{"formula": "HgMgSeS (01-12)", "sg": "P3m1", "xc": "r2SCAN+rVV10", "surface energy σ [J/m²]": 0.56}